## Al substituting for Hf at the (100) twin boundary in monoclinic HfO2, charge -1, one solute atom per 1.10 nm²
DD-PBE0 results
remark: not checked against measurements; no finite-size charge correction
segregation energy at the most stable site, relative to a substitutional site in bulk HfO2 (negative = favorable segregation): -0.07 eV